Simulation summary

Within MACE-MPA-0 (machine-learned potential), Ga substituting for Cd (site 4 of 4) in Cd4HgSeTe4 (P1) (1 in 12) is found to have a ΔE_sub of 0.60 eV.